Calculated properties

At the harmonic transition-state theory on optB88-vdW//rev-vdW-DF2 level, the surface reaction Ru(CH3C(CH)C(CH2)CH3)_ads → Ru_ads + CH3C(CH)C(CH2)CH3_ads on Ru(0001) (remark: the same calculation in rev-vdW-DF2 missed its lab check on barriers) shows a log10 of the forward rate constant in s⁻¹ (200 °C) of 9.9, a log10 of the forward rate constant in s⁻¹ (300 °C) of 10.4, a log10 of the forward rate constant in s⁻¹ (400 °C) of 10.7 and a log10 of the backward rate constant in s⁻¹ (300 °C, per site at unit coverages) of 8.1.
At the harmonic transition-state theory on r²SCAN+rVV10//rev-vdW-DF2 level, the reaction Mo(PhEt)2* → Mo(cyclo[C(CHCH3)CHCHCHCHCH])(PhEt)* + H* on Mo(110) precovered with 4.6 O per nm² (1.75 nm² cell, PhEt: ethylbenzene) (remark: the same calculation in rev-vdW-DF2 missed its lab check on clean surfaces' barriers; may be too fast, as any rise to the separated fragments isn't counted) shows a log10 of the forward rate constant in s⁻¹ (200 °C) of 11.8, a log10 of the forward rate constant in s⁻¹ (300 °C) of 12.0 and a log10 of the forward rate constant in s⁻¹ (400 °C) of 12.2.